First-principles data

compound & symmetry & case & method & result \\
\hline
tetragonal Sc4PdIn3(110) surface & No. 123 & slab thickness = 9.3 Å & r²SCAN & work function 3.78 eV \\
monoclinic Ca3PbGe2O8 & No. 5 & - & PBEsol0 & calculated band gap 4.90 eV \\